Q: What does PBEsol on r2SCAN geometries give for the coherent twin boundary on (111) in ZnSe (F-43m) (a rotation twin) (remark: not checked against measurements)?
A: The fault energy per unit area is 9.5 mJ/m².

Q: What does LDA on r2SCAN geometries give for the coherent twin boundary on (111) in GaSb (gallium antimonide) (F-43m, no. 216) (a rotation twin, with 2×10²⁰ free holes per cm³) (remark: not checked against measurements)?
A: The fault energy per unit area is 21.6 mJ/m².

Task: estimate the LDA on r2SCAN geometries result for the triple Shockley stacking fault (9,3) on (0001) in SiC (P63mc) (6H polytype, Zhdanov numbers counted towards the Si face) (remark: not checked against measurements).
Answer: fault energy per unit area 27.2 mJ/m²

Q: What does PBEsol on r2SCAN geometries give for the coherent twin boundary on (111) in AlSb (aluminum antimonide) (F-43m, no. 216) (a rotation twin, under 2% tensile biaxial strain in the plane) (remark: not checked against measurements)?
A: The fault energy per unit area is 14.6 mJ/m².

Q: What does PBEsol on r2SCAN geometries give for the antiphase boundary on (110) in InP (F-43m) (after sliding sideways from the ideal structure, with 10×10²⁰ free holes per cm³) (remark: not checked against measurements)?
A: The fault energy per unit area is 271 mJ/m².

Task: estimate the PBEsol on r2SCAN geometries result for the antiphase boundary on (110) in AsB (F-43m, no. 216) (after sliding sideways from the ideal structure, with 2×10²⁰ free electrons per cm³) (remark: not checked against measurements).
Answer: fault energy per unit area 260 mJ/m²

Q: What does r2SCAN meta-GGA give for the inclusion of four cubically stacked layers on (0001) in Si (P63/mmc) (both faces together) (remark: not checked against measurements)?
A: The fault energy per unit area is -138 mJ/m² and the unrelaxed fault energy is -130 mJ/m².

Q: What does LDA on r2SCAN geometries give for the I1 stacking fault on (0001) in GaN (gallium nitride) (P6<sub>3</sub>mc, no. 186) (with 10×10²⁰ free holes per cm³) (remark: not checked against measurements)?
A: The fault energy per unit area is 19.2 mJ/m².

Q: What does HSE06 on r2SCAN geometries give for the inversion domain boundary of the type IDB* on (10-10) in ZnO (zinc oxide) (P6<sub>3</sub>mc, no. 186) (with 2×10²⁰ free electrons per cm³) (remark: not checked against measurements; the cell has little or no gap)?
A: The fault energy per unit area is 151 mJ/m².

Q: What does LDA on r2SCAN geometries give for the intrinsic stacking fault on (111) in BN (F-43m)?
A: The fault energy per unit area is 191 mJ/m².

Q: What does PBEsol on r2SCAN geometries give for the antiphase boundary on (110) in GaAs (F-43m) (after sliding sideways from the ideal structure, under 2% tensile biaxial strain in the plane) (remark: not checked against measurements)?
A: The fault energy per unit area is 391 mJ/m².

Task: estimate the HSE06 on r2SCAN geometries result for the extrinsic stacking fault on (111) in C (Fd-3m, no. 227) (remark: not checked against measurements).
Answer: fault energy per unit area 273 mJ/m²